Simulation summary

When TiGeTe$_4$ in Cmc2$_1$, orthorhombic is calculated with r2SCAN+D4, the ΔH$_f$ is -0.43 eV per atom.

We ran r²SCAN on Sr$_2$Ag$_2$Al in Immm, orthorhombic and found that its ΔH$_f$ is -0.29 eV per atom.

When Nb$_{11}$Ga$_4$ in P2/m, monoclinic is calculated with GGA-PBEsol, the ΔH$_f$ is -0.24 eV per atom.

When Dy$_2$MgTiO$_6$ in P2$_1$/c, monoclinic is calculated with r2SCAN0, the ΔH$_f$ is -3.67 eV per atom.

We ran r2SCAN+rVV10 on SrAu$_3$Si$_2$ in Cmcm, orthorhombic and found that its ΔH$_f$ is -0.47 eV per atom.

We ran r²SCAN on As$_4$Se$_4$ in P2$_1$/c, monoclinic and found that its ΔH$_f$ is -0.12 eV per atom. Experimentally, it has a formation enthalpy of -154 kJ/mol (monoclinic, 298.15 K).

When Zr$_5$Pt$_3$ in P6$_3$/mcm, hexagonal is calculated with r²SCAN, the ΔH$_f$ is -0.91 eV per atom.

We ran GGA-PBEsol on Zr$_7$In$_3$N$_2$ in Cmmm, orthorhombic and found that its ΔH$_f$ is -0.88 eV per atom.

We ran r²SCAN on AgSCN in R3m, rhombohedral and found that its ΔH$_f$ is 0.24 eV per atom. Experimentally, AgSCN (thiocyanate, C2/c) has a formation enthalpy of 21 kcal/mol (298 K).

We ran r²SCAN on Ti$_6$O in P-31c, trigonal and found that its ΔH$_f$ is -0.89 eV per atom.

We ran r2SCANh on Zr$_7$GeO$_8$Se$_8$ in R3, rhombohedral and found that its ΔH$_f$ is -2.38 eV per atom.

We ran r2SCAN+rVV10 on Dy$_5$Ni$_2$Sb in I4/mcm, tetragonal and found that its ΔH$_f$ is -0.60 eV per atom.

When chalcopyrite AgInSe2 in I-42d is calculated with r2SCAN+rVV10, the ΔH$_f$ is -0.50 eV per atom. Measurements on it find a formation enthalpy of -241.8 kJ/mol.

We ran r²SCAN on Sr$_3$Ge$_2$O$_7$ in I4/mmm, tetragonal (NM calculation) and found that its ΔH$_f$ is -2.58 eV per atom.

We ran r2SCANh on Y$_{27}$SiN$_{26}$ in Fm-3m, cubic and found that its ΔH$_f$ is -1.84 eV per atom.

We ran r²SCAN on Mn$_{24}$Ni$_5$ in C2, monoclinic and found that its ΔH$_f$ is 0.05 eV per atom.